Simulation summary

Compound  Symmetry  Case  Functional  Remark  Result  observed
ZrPtSe2Te2  P-3m1, trigonal  -  r2SCAN+SOC  -  DOS near E_F (about ±0.4 eV) 0.292 states/eV per atom  -
4H-GaSe  -  nanosheet, layer number N = 1  PBEsol+D3(BJ)  -  electron affinity χ 3.61 eV  GaSe (phase not stated): electron affinity 3.35 eV
Y3Sc2InN6  Cmmm, orthorhombic  (010)-oriented surface, film thickness 7.1 Å  HSE06  -  electron affinity χ 1.68 eV  -
Ti4Fe5Ga  P4/mmm, tetragonal  (110)-oriented surface, film thickness 6.2 Å  r2SCAN+rVV10  doubtful: it includes the strain energy of another functional's geometry  surface energy γ 2.39 J m⁻²  -
Cu2Si  P-62m, hexagonal  (10-10)-oriented surface, film thickness 15.9 Å  HSE06  -  work function 4.73 eV  -
Ca3InGa  -  thin film exposing the (001) face, ~8 Å thick ({110} of the parent tetragonal lattice), outermost Ca replaced by Li  MS-B86bl  -  DOS near E_F (about ±0.2 eV) 0.485 states/eV per atom  -
Hf6MnAs2  P31m, trigonal  neutral antisite Mn on the Hf sublattice (14-fold site), 27-atom simulation cell  PBEsol  -  max. displacement of host atoms 0.288 Å  -
CrPdAgAu  Pmmm, orthorhombic  -  optB86b-vdW  -  DOS near E_F (about ±0.4 eV) 0.650 states/eV per atom; spin polarisation near the Fermi level 73.57 %; maximum atom-resolved spin moment 3.653 μB  -
SrPdAs  P63/mmc, hexagonal  -  PBEsol  doubtful  DOS near E_F (about ±0.4 eV) 0.623 states/eV per atom  -
Sr2Mg2SiGe  P4mm, tetragonal  neutral Sr monovacancy (next to 4 Ge, 4 Mg and 1 Si), 24-atom simulation cell  HSE06  -  DOS near E_F (about ±0.4 eV) 0.306 states/eV per atom  -
chalcopyrite ZnSiP2  -  Pt incorporated on the Zn sublattice, doped with 25% platinum  DSH  -  calculated largest E_g near the Fermi energy 0.928 eV; calculated HOMO-LUMO energy gap ΔE_HL 0.000 eV; maximum atom-resolved spin moment 0.000 μB  undoped ZnSiP2 (I-42d): band gap 2.13 eV (77 K, pseudodirect or indirect, weak, E perpendicular to c, possibly defect-related, absorption)
Ti5Ge3  P63/mcm, hexagonal  Pb incorporated on the Ge sublattice, 1/12 substitution  HSE06  -  substitutional energy 2.24 eV  -
Zr2N  I41/amd, tetragonal  -  MS1  -  DOS near E_F (about ±0.4 eV) 0.420 states/eV per atom  -
IrCo14Ni  P4/mmm, tetragonal  -  PBEsol  -  DOS near E_F (about ±0.4 eV) 1.221 states/eV per atom; spin polarisation near the Fermi level -48.27 %; maximum atom-resolved spin moment 1.768 μB  -
YNb2Ru3  P4/mmm, tetragonal  (110)-oriented surface, film thickness 8.9 Å  r²SCAN  -  surface energy γ 1.95 J m⁻²  -
Sc3CoCu2  Cmmm, orthorhombic  -  HSE06  -  net spin moment 0.01 μB per atom  -
FePd2Au  P4/mmm, tetragonal  (110)-oriented surface, film thickness 3.9 Å  EAM (force field)  -  surface energy γ 1.52 J m⁻²  -
Ti3PtC2  P63/mmc, hexagonal  neutral C monovacancy, 48-site supercell, all Δμ = 0 relative to the elemental phases  r²SCAN  -  defect formation enthalpy ΔH_f 2.31 eV  -
SrNiAl2  R-3m, rhombohedral  Ga incorporated on the Al sublattice, 1/16 substitution  PBEsol  -  DOS near E_F (about ±0.4 eV) 0.675 states/eV per atom  -
CoAg3Cu2  P3m1, trigonal  -  BEEF-vdW  doubtful: it includes the strain energy of another functional's geometry  formation enthalpy 0.23 eV per atom  -
In2Al2NP3  P3m1  (11-20) surface, 9.6 Å film  mTASK  -  electron affinity χ 3.56 eV  -
HfTe3  P21/m, monoclinic  Ta incorporated on the Hf sublattice, 1/8 substitution  r2SCAN+rVV10  -  substitutional energy 1.53 eV  -
hexagonal YH3O3  -  (0001)-oriented surface, film thickness 5.2 Å  SCAN  -  electron affinity χ 1.29 eV  -
MoAl  Fd-3m, cubic  (110)-oriented surface, film thickness 4.4 Å  r²SCAN  -  DOS near E_F (about ±0.2 eV) 1.075 states/eV per atom  -
WMo2SnS8  P3m1  neutral Mo vacancy (site 2 of 2), 36-atom cell, from the pure elements  HSE06  doubtful: it includes the strain energy of another functional's geometry  defect formation enthalpy ΔH_f 6.02 eV  -
L12 Fe3Pt  -  (311)-oriented surface, film thickness 6.6 Å  HSE06  -  DOS near E_F (about ±0.2 eV) 0.287 states/eV per atom; spin polarisation near the Fermi level -20.47 %; maximum atom-resolved spin moment 3.404 μB  -
V2AlC  R3m, rhombohedral  (11-20)-oriented surface, film thickness 4.3 Å  PET-MAD-S 1.6 (machine-learned potential)  -  surface energy γ 2.85 J m⁻²  -
Zr3ZnN  Cmcm, orthorhombic  neutral Zr monovacancy (14-fold site), 30-site supercell, all Δμ = 0 relative to the elemental phases  PET-OMat-S (machine-learned potential)  -  defect formation enthalpy ΔH_f 3.11 eV  -
CaRu2O6  P-31m  (11-20) surface, 5.2 Å film  r2SCAN+D3(BJ)  -  valence band maximum below the vacuum level 4.79 eV  -
In2GaAl2As5  Imm2, orthorhombic  (010)-oriented surface, film thickness 6.2 Å  r²SCAN  -  valence band maximum below the vacuum level 5.22 eV  -
V6RhGa  Pm-3, cubic  Au incorporated on the Rh sublattice, 1/4 substitution  r²SCAN  -  cell length a 4.760 Å; avg. dopant–NN distance (12 neighbors) 2.698 Å; relative change in mean atomic volume 0.892 %  -
CaLa2Si2  P4/mbm, tetragonal  neutral La monovacancy, 30-atom simulation cell  r²SCAN  -  DOS near E_F (about ±0.4 eV) 0.577 states/eV per atom  -